Computed values

* stannite SnCu2MgS4: GGA-PBEsol ΔHf -0.63 eV per atom
* ZrNi2P2 in I4/mmm: LDA ΔHf -1.00 eV per atom
* PtZr2S4Se2 in Cm: vdW-DF2 (remark: doubtful: it includes the strain energy of another functional's geometry) ΔHf -1.16 eV per atom
* Mg2YAsO6 in R3, R3 order with 23% unlike pairs: HSE ΔHf -2.53 eV per atom